[DFT-r2SCAN] PaGe (Pnma, No. 62): calculated energy band gap = 0.0 eV
[DFT-HSE06] AlInHgSiAs₄ (I-4, No. 82): formation enthalpy = -0.3 eV per atom